DFT results

According to HSE06, Zr2NiP2 in P63/mmc (r2SCAN structure) has an average Fermi velocity of 6.23 ×10⁵ m/s. At the HSE06 level, Au1 Y1 in #63 (DFT-r2SCAN optimised structure, a_0 < c_0 < b_0) shows an average Fermi velocity of 5.12 ×10⁵ m/s. At the PBEsol level, Au2 Sn1 Y2 in #136 (DFT-r2SCAN optimised crystal structure) shows an average Fermi velocity of 5.34 ×10⁵ m/s. At the LAK level, D023-ZrGa3 in #139 (DFT-r2SCAN optimised crystal structure) shows an average Fermi velocity of 9.36 ×10⁵ m/s. At the r²SCAN + spin-orbit coupling level, Pt2 Te3 in #166 (DFT-r2SCAN optimised crystal structure) (remark: without dispersion, so weakly bound layers or chains may lie too far apart) shows an average Fermi velocity of 5.79 ×10⁵ m/s. According to HSE06, ZrRe2 in P63/mmc (r2SCAN structure) has an average Fermi velocity of 5.06 ×10⁵ m/s. According to LAK, C4 Rh1 Sc3 in #71 (structure optimized with r2SCAN, axes chosen so that c > b > a) (remark: the lattice has imaginary phonons at 295 K in one or more functionals) has an average Fermi velocity of 4.66 ×10⁵ m/s. According to r2SCAN, Ir1 Ta1 in #51 (relaxed using the r2SCAN functional, b the shortest axis and a the longest) has an average Fermi velocity of 5.36 ×10⁵ m/s. At the r²SCAN + spin-orbit coupling level, NiAs-type lanthanum monoiodide (DFT-r2SCAN optimised crystal structure) (remark: the structure isn't fully relaxed; without dispersion, so weakly bound layers or chains may lie too far apart) shows an average Fermi velocity of 4.78 ×10⁵ m/s. At the LAK level, delta-AuSn (DFT-r2SCAN optimised crystal structure) shows an average Fermi velocity of 12.6 ×10⁵ m/s. At the HSE06 level, Rh3 Te8 in #148 (DFT-r2SCAN optimised crystal structure) (remark: without dispersion, so weakly bound layers or chains may lie too far apart) shows an average Fermi velocity of 4.85 ×10⁵ m/s. According to r²SCAN + spin-orbit coupling, P1 Pt1 Y1 in #187 (DFT-r2SCAN optimised crystal structure) has an average Fermi velocity of 6.44 ×10⁵ m/s.